DFT results

SrO-terminated tetragonal SrTiO₃ (001), originally clean, after adsorbing 7.4 HCl per square nanometre (1.21 nm^2 surface supercell) was studied in r²SCAN+rVV10 (remark: a rebuilt layer, which a real surface needn't reach), where its Bader charge before modification (mean), lifted surface Sr bonded to 5 added Cl equals 1.61 e and its average Bader charge after modification on lifted surface Sr bonded to 5 added Cl equals 1.65 e.
Within r²SCAN+rVV10, initially bare Rh(111), after adsorbing 16.1 Br per nm² (0.75 nm² cell) (remark: a rebuilt layer, which a real surface needn't reach; r2SCAN+rVV10's magnetism here may be an artefact) is found to have a Bader charge before modification (mean), lifted surface Rh bonded to 6 added Br of -0.05 e and an average Bader charge after modification on lifted surface Rh bonded to 6 added Br of 0.69 e.
initially bare amorphous Al2O3, after adsorbing 9.9 HBr per nm² (1.11 nm² cell) was studied in r²SCAN+rVV10 (remark: a rebuilt layer, which a real surface needn't reach; one patch of a glass that a learned potential made), where its Bader charge before modification (mean), lifted surface Al bonded to 3 added Br equals 2.57 e, its average Bader charge after modification on lifted surface Al bonded to 3 added Br equals 2.44 e, its mean d(Al–O) of intact back bonds before modification (lifted surface Al bearing 3 added Br) equals 1.697 Å and its Al–O bond length following modification, averaged over the intact back bonds of raised surface Al bonded to 3 added Br equals 1.827 Å.
Within r²SCAN+rVV10, surface-hydroxylated m-ZrO₂(001) having 7.5 bridging hydroxyls (OH) per nm² and then taking up 1.9 HCl/nm² (1.07 nm^2 surface supercell) is found to have a mean net atomic charge (Bader) before modification, surface Zr that gains 1 added Cl neighbors of 2.65 e, a q_Zr from Bader analysis, averaged over surface Zr with 1 bonded added Cl, after modification of 2.68 e, a mean d(Zr–O) of intact back bonds, pre-modification, surface Zr receiving 1 added Cl of 2.110 Å and a mean Zr–O back-bond length after modification, intact back bonds of surface Zr bonded to 1 added Cl of 2.145 Å.
the reconstructed clean β-Si₃N₄(0001) surface after adsorption of 18.7 H/nm² (1.50 nm^2 surface supercell) was studied in r²SCAN+rVV10 (remark: a rebuilt layer, which a real surface needn't reach), where its mean net atomic charge (Bader) before modification, surface N that gains 1 added H neighbors equals -2.33 e, its q_N from Bader analysis, averaged over surface N with 1 bonded added H, after modification equals -2.01 e, its mean d(N–Si) of intact back bonds, pre-modification, surface N receiving 1 added H equals 1.726 Å and its mean N–Si back-bond length after modification, intact back bonds of surface N bonded to 1 added H equals 1.715 Å.
initially bare diamond(100), with symmetric dimers (2×1), after adsorbing 4.0 HF per nm² (1.01 nm² cell) was studied in r²SCAN+rVV10 (remark: r2SCAN+rVV10's magnetism here may be an artefact), where its mean net atomic charge (Bader) before modification, surface C that gains 1 added F neighbors equals -0.04 e, its q_C from Bader analysis, averaged over surface C with 1 bonded added F, after modification equals 0.60 e, its d_bb(C–C), mean over intact back bonds, before modification, surface C bonded to 1 added F equals 1.470 Å and its post-modification average C–C back-bond distance (unbroken bonds) at surface C sites with 1 added F equals 1.556 Å.
initially clean In₀.₅Ga₀.₅As(110) after adsorption of 5.5 Cl atoms per nm² (1.46 nm^2 surface supercell) was studied in r²SCAN+rVV10 (remark: a rebuilt layer, which a real surface needn't reach; the alloy is an ordered stand-in), where its mean net atomic charge (Bader) before modification, surface In that gains 1 added Cl neighbors equals 0.77 e, its q_In from Bader analysis, averaged over surface In with 1 bonded added Cl, after modification equals 0.98 e, its mean d(In–As) of intact back bonds, pre-modification, surface In receiving 1 added Cl equals 2.624 Å and its mean In–As back-bond length after modification, intact back bonds of surface In bonded to 1 added Cl equals 2.612 Å.
Within r²SCAN+rVV10, the clean (110) surface of rutile-phase SnO₂ following HBr adsorption to a coverage of 7.0 molecules/nm² (1.29 nm^2 surface supercell) (remark: a rebuilt layer, which a real surface needn't reach; sensitive to the slab's thickness) is found to have a mean net atomic charge (Bader) before modification, surface O that gains 1 added H neighbors of -1.22 e, a q_O from Bader analysis, averaged over surface O with 1 bonded added H, after modification of -1.29 e, a mean d(O–Sn) of intact back bonds, pre-modification, surface O receiving 1 added H of 1.978 Å and a mean O–Sn back-bond length after modification, intact back bonds of surface O bonded to 1 added H of 2.019 Å.